Calculated properties

pristine tungsten (110) substrate, surface W atom (bonded to 10 W, and to I of the adsorbate; level with the adsorbate-free surface's top heavy atom; one of 6 alike) beside reacted TiI4 (split into I3Ti (on W) and I (on W)), 0.88 nm⁻² coverage / r²SCAN+rVV10 (remark: other products may be lower) / smallest bonded W–W distance: 2.68 Å / longest W–W bond length: 3.16 Å / distance from surface W to the bonded I atom of the adsorbate: 3.05 Å